When the reaction Ru(dmbd)(CO)3 → C9H9O3Ru* + H* (by C-H scission; Ru(dmbd)(CO)3 = tricarbonyl(2,3-dimethylbutadiene)ruthenium) at a full inhibitor layer of pyridine (bound by pyridine → pyridine*; 2.5 per nm²) on bare Ru(0001) (1.57 nm² cell) is calculated with r²SCAN+rVV10, the length of the reacting C–H bond in the transition-state structure is 1.49 Å, the length of the reacting H–Ru bond in the transition-state structure is 1.64 Å and the length of the reacting C–Ru bond in the transition-state structure is 2.19 Å.